| Formula | System | Theory | Remark | Result |
|---|---|---|---|---|
| Cl-for-O substitution in amorphous Ga-Zn oxide with 1 Ga to every 1 Zn | O site, d(Ga–O) = 1.86, 1.87 Å and d(Zn–O) = 1.93 Å in the defect-free cell | r²SCAN | a learned potential made the glass; not checked against measurements; one site in one model | reaction energy Er for occupying the vacant O site from ½Cl2 (charge state going from 0 to +1, electron chemical potential at the CBM, negative if downhill) -1.86 eV; reaction energy Er for occupying the vacant O site from ½Cl2 (charge state going from +2 to +1, electron chemical potential at the CBM, negative if downhill) -2.65 eV |
| gaseous CrO2Br2 | name: dibromodioxochromium | binary-encounter-Bethe (BEB) theory on G0W0 levels//ωB97X-D3(BJ) | not checked against measurements | total electron-impact ionization cross section at the peak 14.0 Å²; position of the maximum in the electron ionisation cross-section 76 eV |
| lithium- and tantalum-codoped wurtzite GaN, with 8.33% and 8.33% of cation sites occupied, respectively | stress-free, one Ga40Li4Ta4N48 SQS, most favourable unconstrained ferroelectric reversal path identified in a cell of 48 f.u. | PBEsol | not checked against measurements | switching barrier Eb 79.1 meV per formula unit |
| gallium zinc oxide (amorphous, 2 Ga per 1 Zn) | O atom (bonded to 2 Ga and 1 Zn; 3.51 Å from the defect) at interstitial H (charge +1; as a hydroxyl; nearest metals Zn at 2.3 Å, Ga at 2.4 Å, Ga at 2.9 Å, Zn at 3.0 Å and Ga at 3.1 Å) | r²SCAN | such values missed their lab check; a learned potential made the glass; includes a lasting rearrangement of the glass | C_Q (e²qQ/h) of ¹⁷O 5.35 MHz; quadrupolar asymmetry 0.37 |
| c-silicon | Ca_i, charge 0, spin 1, about C3v symmetry, nucleus: Si with 4 Si at 2.36 Å, 7.07 Å from the atom with the most spin, mean of 6 alike | PBEsol on HSE06 geometries | probably depends on the cell's size; rough, as it's sensitive to the k-mesh; the isotropic part lacks core polarization | isotropic hyperfine interaction with the ²⁹Si nucleus -11.0 MHz; ²⁹Si dipolar hyperfine coupling T (A∥ = a_iso + 2T) -0.05 MHz |
| reaction Ru(EtCp)2* → Ru(cyclo[C(CHCH3)CHCHCHCH])(EtCp)* + H* on Al-terminated RuAl(100) precovered with 1.9 CH3CH(CH2)CH3 per nm² | surface cell area 1.61 nm² | harmonic transition-state theory on rev-vdW-DF2 | this method missed its lab check on clean surfaces' barriers; any barrier to entering the layer is left out; may be too fast, as any rise to the separated fragments isn't counted | log10 of the reactive sticking coefficient at 300 °C, neglecting site blocking by the layer -5.1 |
| OH-terminated amorphous Ta2O5 (4.7 OH/nm²) | reaction O-Zr(C5H5)(NMe2)2* + H2O → O-Zr(C5H5)(NMe2)(OH)* + HNMe2 (co-reactant's ligand exchange; following O-H* + ZrCp(NMe2)3 → O-Zr(C5H5)(NMe2)2* + HNMe2; the grafted Zr is bonded to one O of the surface; one surface proton has also moved), 1.27 nm² surface cell | ωB97M-V//r2SCAN+rVV10 | not checked against measurements; one patch of a glass that a learned potential made; other bonds change too; the starting surface has a lower form | overall reaction energy, from separated reactants to separated products -1.79 eV; reaction energy ΔE, separated reactants → adsorbed products (before desorption) -2.47 eV; energy needed to release the adsorbed product into the gas phase 0.68 eV |
| rutile TiO2 supercell (8 formula units) containing 1 oxygen vacancy and 2 Al substituting for Ti | lowest-energy configuration found, (101) film strained 50% of the way to the RuO2 lattice, space group P1, ideal rutile axes | PBEsol | not checked against measurements; the film keeps a shear from its dopants' order; undoped rutile TiO2 comes out much too soft; includes local shifts around the defects | P_ionic from formal oxidation states 13.2 μC/cm² |